Simulation summary

- La₂SiO₄(CO₃) (space group #2), p-type transport: HSE06+SOC Seebeck coefficient at 300 K and a carrier concentration of 1e+18 cm⁻³ 630 μV K⁻¹, Seebeck coefficient at 300 K and a carrier concentration of 1e+19 cm⁻³ 432 μV K⁻¹, Seebeck coefficient at 300 K and a carrier concentration of 1e+20 cm⁻³ 240 μV K⁻¹, Seebeck coefficient at 300 K and a carrier concentration of 1e+21 cm⁻³ 80 μV K⁻¹
- auric oxide (space group #43), T = 600 K: r2SCAN wavenumber below which vibrational modes carry 50% of the heat current 60 cm⁻¹, wavenumber below which vibrational modes carry 90% of the heat current 131 cm⁻¹